Computed values

fluorine at the coincidence-lattice interface of iridium (111) with the titanium-terminated (111) face of TiN (areal solute density 1/1.02 nm⁻², commensurate 16:13 surface cells, θ = 13.9°, ε(TiN) = 0.8%, 0.8%) was studied in PBEsol (remark: the same calculation in r2SCAN missed its lab check; an idealized interface, with no sites tried inside the TiN; the conductor would break within itself first), where its solute-induced change in the work of separation per solute atom in the Rice-Wang model, solute on the Ir side after fracture (negative = embrittling) equals -1.53 eV.

A surface Si atom (bonded to Si and 2 Ge, and to Mo of the adsorbate; 0.1 Å below the adsorbate-free surface's top heavy atom) beside the adsorbed product of the step Si-H* + MoO2Cl2 → Si-MoO2Cl* + HCl on Si0.5Ge0.5(100)-(2×1), with one H on each dimer atom (coverage 0.82 per nm²) was studied in r²SCAN+rVV10 (remark: one random arrangement of the alloy; the product may have lower forms), where its bond distance R(Si–Si) equals 2.36 Å, its minimum Si–Ge bond length equals 2.42 Å, its largest bonded Si–Ge distance equals 2.45 Å and its Si(surface)-Mo(adsorbate) bond distance equals 2.54 Å.

the bcc Mo(110) / 7.5 N atoms per nm² / CsCl-type NiAl(110) junction (listed from the bottom up, matched at 9:6 surface cells, strained by up to 2.5%, each crystal's close-packed rows turned from the last one's by 16°) was studied in PBEsol (remark: the same calculation in r2SCAN missed its lab check; an idealized interface; the parted faces rebuild; a lower structure may exist), where its work of separation W_sep at the weakest plane equals 2.64 J m⁻².

The reaction O-H* + MoO2Cl2 → O-MoO2Cl* + HCl at a full inhibitor layer of trimethoxy(phenyl)silane (bound by SiPh(OMe)3 + H* → SiC8H11O2* + CH4O; 2.1 per nm²), less one molecule per cell, on amorphous SiO2 with 4.1 OH per 100 Å² of surface (1.45 nm² surface unit cell, gas-phase pressure of 10 Pa) was studied in transition-state theory on r²SCAN+rVV10 (remark: not checked against measurements; one patch of a glass that a learned potential made; the reference layer relaxed to a lower form; the slab has a lower form; with estimated vibrations), where its log10(r_net / s⁻¹) per site at 250 °C, competing reactions neglected equals 1.2, its log10(r_net / s⁻¹) per site at 400 °C, competing reactions neglected equals 0.8 and its log10(r_net / s⁻¹) per site at 550 °C, competing reactions neglected equals 0.6.

CH2C(O)CHC(CH2)O* → CH2C(O)CHC(CH)O* + H* on Ru(0001) precovered with 3.9 O/nm² (supercell area of 1.02 nm²) was studied in r²SCAN+rVV10//rev-vdW-DF2 (remark: not checked against measurements), where its reaction energy E_rxn, non-interacting separate adsorbates equals 1.04 eV.

Within r²SCAN+rVV10, GaEt3 adsorbed on Si(100)-(2×1), with one NH2 and one H on each dimer, and every NH2 on the same side of the row (intact molecule, surface coverage 0.85 nm^-2) is found to have a surface deformation energy of 0.18 eV, an energy cost of distorting the adsorbate from its free geometry to its adsorbed geometry of 0.25 eV, an interaction term of the adsorption energy, with adsorbate and surface in their deformed geometries of -1.53 eV and a non-local dispersion part of the adsorption energy of -0.44 eV.

Within CCSD(T)//ωB97X-D3(BJ), the unimolecular gas-phase decomposition of HfCl2(NH2) to HfCl2 + NH2 (remark: not checked against measurements; spin-contaminated) is found to have a bond dissociation energy at 0 K of 4.48 eV.

Within r²SCAN+rVV10//rev-vdW-DF2, the reaction Al(acac)* → Al* + acac* on Mo(110) (acac: acetylacetonate) (remark: the same calculation in rev-vdW-DF2 missed its lab check; DFT didn't follow the whole path) is found to have an Ea from the adsorbed reactant of 0.88 eV.

Within HSE06 on r²SCAN geometries, a Ga atom (neighbours O at 1.84, 1.86, 1.96 and 1.99 Å; nearest metal Zn at 2.58 Å; 1.98 Å from the defect) at an O vacancy (charge +1; the missing O was bonded to 1 Ga and 2 Zn; nearest metals Zn at 1.5 Å, Ga at 2.0 Å, Zn at 2.8 Å, Ga at 3.0 Å and Zn at 3.1 Å) in a-GaZnO (Ga:Zn = 2:1) (remark: not checked against measurements; a learned potential made the glass; this method's Ga and In couplings were 30 to 70% too small in two measured radicals; the isotropic part lacks core polarization; this form is never the stable one in HSE06) is found to have a ⁶⁹Ga isotropic hyperfine coupling constant of 712 MHz, a ⁶⁹Ga principal HFCC (smallest in magnitude) of 660 MHz, a ⁶⁹Ga hyperfine principal value (intermediate in magnitude) of 661 MHz and a largest-magnitude principal value of the ⁶⁹Ga hyperfine tensor of 815 MHz.

the 4-formula-unit SrTiO3 perovskite supercell with 1 Hf substituted for Ti ((001)-oriented film under -1% biaxial strain, space group P4) was studied in r²SCAN+rVV10 (remark: not checked against measurements; functionals give different space groups; for one orientation of the dopants), where its max. O displacement from ideal site equals 0.39 Å.

Within scalar-relativistic r²SCAN, an isolated pair of neutral Zn and Ga atoms (lowest electronic state found) is found to have an energy separation of the two lowest-lying electronic configurations found at an internuclear distance of 0.25 Å of 0.74 eV, an energy separation of the two lowest-lying electronic configurations found at an internuclear distance of 0.35 Å of 0.94 eV, an energy separation of the two lowest-lying electronic configurations found at an internuclear distance of 0.4 Å of 0.24 eV, an energy separation of the two lowest-lying electronic configurations found at an internuclear distance of 0.45 Å of 0.24 eV, an energy separation of the two lowest-lying electronic configurations found at an internuclear distance of 0.8 Å of 0.58 eV and an energy separation of the two lowest-lying electronic configurations found at an internuclear distance of 0.9 Å of 0.13 eV.

The A-type step on the (111) surface of NiSi2 (CaF2 type, unreconstructed, intact Si-Ni-Si terrace layer, step height 1 layer, vicinal plane (335), terrace width 12.1 Å, 3rd lowest-energy edge (PBEsol, midpoint μ), min. CN = 4 at Ni, ΔN_Si = −1 per period vs. bulk + terraces) was studied in LDA on rescaled PBEsol geometries (remark: rough, as it depends on the slab's thickness; such dipoles came out smaller than the few measured ones), where its step-edge dipole p_step per unit cell along the step (positive if the work function drops) equals 0.014 D.